With DD-PBE0 on HSE06 geometries, we obtain for Ag_Zn in B4 ZnO (charge +1, spin 1, about Cs symmetry, nucleus: Zn with 4 O at 1.95 to 2.01 Å, 3.41 Å from the atom with the most spin, mean of 2 alike) (remark: the isotropic part lacks core polarization) an a_iso(⁶⁷Zn) of -5.80 MHz and an axial hyperfine parameter b(⁶⁷Zn) (where A∥ = a + 2b) of -0.65 MHz.